Compound & Symmetry & Case & Theory & Result \\
\hline
InGaAsBi & R3m & - & HSE06 hybrid DFT & calculated gap between the highest occupied and lowest unoccupied levels 0.000 eV \\
Ge3Si3N8 & R-3m & point defect V_Si×, 28-site supercell & DFT-LDA & calculated gap between the highest occupied and lowest unoccupied levels 0.000 eV \\
Ga2AlAsSb2 & Cmc2_1 & point defect Te_Sb (next to 2 Al and 2 Ga), Te doping level: 25% & DFT (PBEsol) & calculated gap between the highest occupied and lowest unoccupied levels 0.000 eV \\
tellurium-I & - & point defect Sb_Te, Sb doping level: 3.7% & PBE+D3(BJ) & calculated gap between the highest occupied and lowest unoccupied levels 0.000 eV \\
Cd2SSe & R-3m & - & PBE+D3 & calculated gap between the highest occupied and lowest unoccupied levels 0.000 eV \\
GaAlAs2 & P3m1 & neutral Ga vacancy (site 1 of 3), 36-atom cell & DFT (PBE) & calculated gap between the highest occupied and lowest unoccupied levels 0.000 eV \\
AlSc4N5 (aluminum scandium nitride) & I4/m & point defect C_N (next to 2 Al and 4 Sc), 1 of 15 replaced & DFT (PBEsol) & calculated gap between the highest occupied and lowest unoccupied levels 0.000 eV \\
RbVCl3 (rubidium vanadium chloride) & P6_3/mmc & point defect S_Cl, S doping level: 8.33% & r2SCAN meta-GGA & calculated gap between the highest occupied and lowest unoccupied levels 0.351 eV \\
Ta2Nb4AsP5 & Cm & point defect Nb_Ta× (site 2 of 2), 36-site supercell & HSE03 & calculated gap between the highest occupied and lowest unoccupied levels 0.091 eV \\
In2Ga4As5Sb & Cm & Mg substituting for In (next to 4 As), 16.7% Mg & DFT (PBEsol) & calculated gap between the highest occupied and lowest unoccupied levels 0.000 eV \\
Pb2SSe & R-3m & - & DFT-LDA & calculated gap between the highest occupied and lowest unoccupied levels 0.000 eV \\
Y2Sc3N5 (yttrium scandium nitride) & C2/m & point defect Zr_Sc (site 1 of 2), 1 of 9 replaced & DFT (PBEsol) & calculated gap between the highest occupied and lowest unoccupied levels 0.000 eV \\
CdZnSSe & P3m1 & point defect Br_S (next to 4 Zn), Br doping level: 12.5% & DFT (PBE) & calculated gap between the highest occupied and lowest unoccupied levels 0.000 eV \\
scheelite zirconium orthogermanate & - & point defect Ga_Ge, 1 of 4 replaced & PBEsol0 & calculated gap between the highest occupied and lowest unoccupied levels 0.000 eV; total spin moment ms of the cell 1 μ_B; maximum local spin moment 0.125 μ_B \\
TlGaSSe & P-6m2 & Pb substituting for Ga, 1 in 8 & DFT-LDA & calculated gap between the highest occupied and lowest unoccupied levels 0.000 eV \\
ilmenite-type manganese metastannate & R-3 & point defect Mn_i×, 40-site supercell & DFT (PBE) & calculated gap between the highest occupied and lowest unoccupied levels 0.000 eV \\